formula & symmetry & functional & volume [Å³ per atom] \\
\hline
O5 Sn1 W1 & I4mm & PET-OMAD-S (machine-learned potential) & 18.6 \\